Formula & Space group & System & Theory & Remark & Result \\
\hline
wurtzite aluminum nitride & - & Ge dopant on an Al site paired with a N monovacancy (Ge(Al)–V(N)) & HSE06 & - & (0/−2) defect level above the top of the valence band 4.72 eV; (0/−2) defect level below the bottom of the conduction band 0.88 eV \\
strontium pyrovanadate (Sr2V2O7) & C2/m & Ni dopant on a vanadium site (Ni(V)) & r2SCAN with HSE06 band edges & - & (+2/+1) defect level above the top of the valence band 0.89 eV; (+2/+1) defect level below the bottom of the conduction band 4.01 eV; (+1/0) defect level above the top of the valence band 0.98 eV; (+1/0) defect level below the bottom of the conduction band 3.92 eV; (0/−1) defect level above the top of the valence band 2.23 eV; (0/−1) defect level below the bottom of the conduction band 2.67 eV \\
alpha-PbO & P4/nmm & C on O's site & HSE06 & further charges may be stable & (+4/+3) defect level above the top of the valence band 0.13 eV; (+4/+3) defect level below the bottom of the conduction band 1.83 eV; (+3/+2) defect level above the top of the valence band 0.84 eV; (+3/+2) defect level below the bottom of the conduction band 1.12 eV; (+2/−1) defect level above the top of the valence band 1.35 eV; (+2/−1) defect level below the bottom of the conduction band 0.61 eV \\
α-quartz silicon dioxide & P3221 & C dopant on a Si site paired with a S dopant on an O site (C(Si)–S(O)) & r2SCAN & C_Si–S_O can rearrange into a lower defect & (+1/0) defect level above the top of the valence band 1.22 eV; (0/−1) defect level above the top of the valence band 6.21 eV \\
Ca3In2Si3O12 & Ia-3d & N on O's site & r2SCAN with HSE06 band edges & - & (+2/+1) defect level above the top of the valence band 1.27 eV; (+2/+1) defect level below the bottom of the conduction band 4.39 eV; (+1/0) defect level above the top of the valence band 1.90 eV; (+1/0) defect level below the bottom of the conduction band 3.76 eV; (0/−1) defect level above the top of the valence band 2.98 eV; (0/−1) defect level below the bottom of the conduction band 2.69 eV \\
Zn4TeSe3 & P-43m & Te on the Zn site (Te(Zn)) & r2SCAN+rVV10 with HSE06 band edges & - & (−1/−2) defect level above the top of the valence band 1.81 eV; (−1/−2) defect level below the bottom of the conduction band 0.32 eV \\
LuBiO3 & C2/c & Pb dopant on a Bi site (Pb(Bi)) & HSE06 & - & (+1/−1) defect level above the top of the valence band 1.29 eV; (+1/−1) defect level below the bottom of the conduction band 2.81 eV \\
Zn2TaN3 & Cmc21 & Ta on the Zn site (Ta(Zn)) & HSE06 & - & (+3/+2) defect level above the top of the valence band 2.01 eV; (+3/+2) defect level below the bottom of the conduction band 1.48 eV; (+2/+1) defect level above the top of the valence band 2.03 eV; (+2/+1) defect level below the bottom of the conduction band 1.47 eV; (+1/0) defect level above the top of the valence band 3.11 eV; (+1/0) defect level below the bottom of the conduction band 0.39 eV \\
Al2AsP & P-4m2 & O dopant on a P site (O(P)) & DD-RSH-CAM & - & (+1/0) defect level above the top of the valence band 1.71 eV; (+1/0) defect level below the bottom of the conduction band 0.40 eV; (0/−1) defect level above the top of the valence band 1.76 eV; (0/−1) defect level below the bottom of the conduction band 0.36 eV \\
Li3Zn2SbO6 & C2/m & Li on Zn's site & r2SCAN with HSE06 band edges & further charges may be stable & (0/−1) defect level above the top of the valence band 1.04 eV; (0/−1) defect level below the bottom of the conduction band 3.51 eV \\
Zn2SnSe4 & I-4 & Sn monovacancy (V(Sn)) & HSE06 & further charges may be stable & (−1/−2) defect level above the top of the valence band 1.67 eV; (−1/−2) defect level below the bottom of the conduction band 0.10 eV \\
La3CuSiS7 & P63 & N dopant on a S site (N(S)), direct coordinates 0.12 0.59 0.28, Wyckoff symbol 6c & HSE06 & - & (+1/0) defect level above the top of the valence band 0.46 eV; (+1/0) defect level below the bottom of the conduction band 2.21 eV; (0/−1) defect level above the top of the valence band 0.52 eV; (0/−1) defect level below the bottom of the conduction band 2.15 eV \\
YCo3O6 & C2/m & O monovacancy (V(O)), 8j, frac. coords. 0.23 0.33 0.69 & HSE06 & - & (+1/0) defect level above the top of the valence band 1.50 eV; (+1/0) defect level below the bottom of the conduction band 2.67 eV; (0/−1) defect level above the top of the valence band 2.37 eV; (0/−1) defect level below the bottom of the conduction band 1.80 eV; (−1/−2) defect level above the top of the valence band 3.55 eV; (−1/−2) defect level below the bottom of the conduction band 0.62 eV \\
barium tetratitanate (BaTi4O9) & Pmmn & native Ti interstitial (Ti(i)) & HSE06 & further charges may be stable & (+1/0) defect level above the top of the valence band 4.25 eV; (+1/0) defect level below the bottom of the conduction band 0.22 eV \\
Ba2CaC6O6N6 & R-3 & H interstitial defect (H(i)) & r2SCAN with HSE06 band edges & - & (+1/−1) defect level above the top of the valence band 3.78 eV; (+1/−1) defect level below the bottom of the conduction band 2.25 eV \\
Cd3O2S & Cc & O monovacancy (V(O)), Wyckoff position 4a (0.41, 0.26, 0.64) & r2SCAN with HSE06 band edges & further charges may be stable & (+2/0) defect level above the top of the valence band 1.08 eV; (+2/0) defect level below the bottom of the conduction band 0.06 eV \\
akimotoite (magnesium metasilicate) & R-3 & Mg on the Si site (Mg(Si)) & HSE06 & further charges may be stable & (−1/−2) defect level above the top of the valence band 2.01 eV; (−1/−2) defect level below the bottom of the conduction band 6.12 eV \\
V2O5 & Pnma & Ce on V's site, site 4c at 0.07 0.25 0.11 & HSE06 & - & (+1/0) defect level above the top of the valence band 1.72 eV; (+1/0) defect level below the bottom of the conduction band 1.84 eV; (0/−1) defect level above the top of the valence band 1.81 eV; (0/−1) defect level below the bottom of the conduction band 1.75 eV \\
MgCd2ZnO4 & Imma & O monovacancy (V(O)), Wyckoff site 8i, x = 0.23, y = 0.25, z = 0.49 & HSE06 & further charges may be stable & (+2/+1) defect level above the top of the valence band 1.67 eV; (+2/+1) defect level below the bottom of the conduction band 0.25 eV; (+1/0) defect level above the top of the valence band 1.75 eV; (+1/0) defect level below the bottom of the conduction band 0.17 eV \\
SnGeTe2 & R3m & Sn vacancy & HSE06 & - & (0/−1) defect level above the top of the valence band 0.00 eV; (0/−1) defect level below the bottom of the conduction band 0.28 eV; (−1/−2) defect level above the top of the valence band 0.03 eV; (−1/−2) defect level below the bottom of the conduction band 0.25 eV \\
Lu3ScO6 & R-3 & native Lu interstitial (Lu(i)) & r2SCAN with HSE06 band edges & - & (+3/+2) defect level above the top of the valence band 3.77 eV; (+3/+2) defect level below the bottom of the conduction band 2.18 eV; (+2/+1) defect level above the top of the valence band 4.26 eV; (+2/+1) defect level below the bottom of the conduction band 1.69 eV; (+1/0) defect level above the top of the valence band 5.40 eV; (+1/0) defect level below the bottom of the conduction band 0.55 eV \\
ScSiTe3 & P-31m & H interstitial defect (H(i)) & r2SCAN+rVV10 with HSE06 band edges & - & (+1/−1) defect level above the top of the valence band 0.68 eV; (+1/−1) defect level below the bottom of the conduction band 0.56 eV \\
gamma-orthorhombic boron & - & native B interstitial (B(i)) & HSE06 & further charges may be stable & (+3/+1) defect level above the top of the valence band 0.38 eV; (+3/+1) defect level below the bottom of the conduction band 1.84 eV; (+1/0) defect level above the top of the valence band 2.17 eV; (+1/0) defect level below the bottom of the conduction band 0.04 eV \\
InGaZnO4 & P2/m & Li on Zn's site next to N on O's site, an ordered alloy & r2SCAN & the host may rearrange around Li_Zn–N_O(+6); Li_Zn–N_O(+6) may not be converged; Li_Zn–N_O(+4) has rearranged away from the named sites; Li_Zn–N_O(+4) may not be converged & (+6/+4) defect level above the top of the valence band -0.76 eV \\